Calculations on the reaction O-WF5* + H2 → O-WHF4* + HF (co-reactant's ligand exchange; following O-H* + WF6 → O-WF5* + HF; the grafted W is bonded to one O of the surface) on silanol-terminated SiO$_{2}$(101) in the α-cristobalite structure, α$_{OH}$ = 4.9 OH/nm² (single silanols only) (lateral cell area of 1.63 nm²) with rev-vdW-DF2//r2SCAN+rVV10 (remark: r2SCAN+rVV10 missed its lab check on barriers) yield an activation energy with respect to the adsorbed reactant of 1.71 eV, an apparent barrier referenced to separated reactants of 1.64 eV, an activation energy of the reverse reaction starting from the adsorbed products of 0.56 eV and an overall reaction barrier, maximum energy rise from any state to a subsequent state, including product desorption of 1.71 eV.